Calculations on monoclinic Mn3SiO8 (C2/m, No. 12) with hybrid DFT (HSE06) yield a magnetization M of 0.00 μB per atom.
Calculations on half-Heusler MgNiSb (F-43m) with DFT (r2SCAN) yield a magnetization M of 0.00 μB per atom.
Calculations on Re3Al (Pm-3n) with DFT (PBEsol) yield a magnetization M of 0.00 μB per atom.
With DFT (r2SCAN), we obtain for SrCuIn5 (P4/nmm) a magnetization M of 0.00 μB per atom.
Calculations on monoclinic Au2IrWSe6 (P21, No. 4) with r2SCAN+rVV10 yield a magnetization M of 0.00 μB per atom.
With r2SCAN+rVV10, we obtain for orthorhombic CaSnGe6Se8 (Immm, No. 71) a magnetization M of 0.00 μB per atom.
Calculations on monoclinic Na3Cu3O4 (C2/m, No. 12) with r2SCAN+U yield a magnetization M of 0.00 μB per atom.
Calculations on BaFeTaO5 (R-3m) with r2SCAN+U yield a magnetization M of 0.00 μB per atom.